Calculated properties

Task: estimate the r2SCAN-D4//ωB97X-D3(BJ) result for the gas-phase reaction RhCl3 + HI → RhCl2I + HCl (remark: the same calculation in ωB97M-V missed its lab check on transition metals' reaction enthalpies; a ground state's spin is unsure).
Answer: ΔH_rxn at 298 K -78.6 kJ/mol

Task: estimate the PBE0-D3(BJ)//ωB97X-D3(BJ) result for ligand exchange between TaI5 and SiH3N(CH3)2 to give Ta(N(CH3)2)I4 and SiH3I in the gas phase (remark: not checked against measurements).
Answer: ΔH_rxn at 298 K -41.5 kJ/mol

Task: estimate the RPBE//PBE0-D3(BJ) result for the gas-phase reaction WOF2 → WOF + F.
Answer: enthalpy of reaction at 298 K 574.7 kJ/mol

Task: estimate the PW6B95-D3(BJ)//ωB97X-D3(BJ) result for the vapor-phase oxidative insertion of the acetylacetonate complex Ir(acac) into CH3CH2I yielding Ir(C2H5)(acac)I (acac: acetylacetonate) (remark: the same calculation in ωB97M-V missed its lab check on transition metals' reaction enthalpies).
Answer: ΔH_rxn at 298 K -345.1 kJ/mol